Compound	Case	Method	Remark	out-of-plane IR intensity per cell [km/mol]
Ru(0001), with a quarter layer of O in hcp hollows (2×2)	band of the Hf-O stretch of O bonded to Hf and two Ru (one mode per cell) at the reacting site after the step HfCl4 → HfCl3* + Cl*, 1.0 nm² cell	DFT-PBEsol	not checked against measurements; the product may have lower forms	6.0
low-cristobalite SiO2(101) (single-silanol coverage: 4.9 nm⁻²)	band of the O-H stretch of OH bonded to Hf (one mode per cell) at the reacting site after the step Hf-O-H* + GaMe3 → Hf-O-GaMe2* + CH4 (earlier: HfCl4 binds at O-H and loses Cl as HCl, then H2O replaces the grafted group's Cl with OH, releasing HCl (three times)), 1.6 nm² cell	DFT-PBEsol	not checked against measurements; the product may have lower forms	4.4
Mo(110), with half a layer of O in threefold hollows (2×1)	band of the Mo-O stretch of OH bonded to three Mo (one mode per cell) at the reacting site after the step H2O → OH* + H* (H2O dissociates at a bond to H), 1.1 nm² cell	rev-vdW-DF2	not checked against measurements; the product may have lower forms	1.2
adsorbate-free MgO(100)	band of the rock of CH3 bonded to Si (the highest in wavenumber of 3 such; 2 modes per cell) at the reacting site after the step SiMe3(NMe2) → SiMe3* + NMe2*, 1.4 nm² cell	rev-vdW-DF2	not checked against measurements; the product may have lower forms	78
Si0.5Ge0.5(100), with OH on each dimer's Si and H on its Ge, on alternate sides of the row	band of the symmetric Si-C stretch of CH3 bonded to Si (mixed with the symmetric Si-O stretch of O bonded to two Si; the lower in wavenumber of 2 such; one mode per cell) at the reacting site after the step O-H* + SiMe3(NMe2) → O-SiMe3* + HNMe2, 1.2 nm² cell	DFT-PBEsol	not checked against measurements; one random arrangement of the alloy; the product may have lower forms	0.3
uncovered (110) face of tungsten	band of the rock of CH2 bonded to C and S (mixed with the rock of CH3 bonded to C; one mode per cell) at the reacting site after the step EtSH → SEt* + H* (EtSH dissociates at a bond to H), 1.1 nm² cell	rev-vdW-DF2	not checked against measurements; the product may have lower forms	0.0
H-terminated Ge(100)-(2×1) (one H per dimer atom)	band of the Ge-N stretch of N bonded to two C and Ge (mixed with the skeletal bend at N bonded to two C and Ge; the higher in wavenumber of 2 such; one mode per cell) at the reacting site after the step Ge-H* + Hf(NEtMe)4 → Ge-NEtMe* + HfH(NEtMe)3, 1.3 nm² cell	rev-vdW-DF2	not checked against measurements; the product may have lower forms	4.6
uncovered (111) face of iridium	band of the skeletal bend at CH bonded to two C and Co (mixed with the bend of CH bonded to two C and Co; the higher in wavenumber of 2 such; one mode per cell) at the reacting site after the step CoCp(CO)2 → Co(C5H5)(CO)* + CO*, 1.0 nm² cell	r2SCAN+rVV10	not checked against measurements; the product may have lower forms	0.7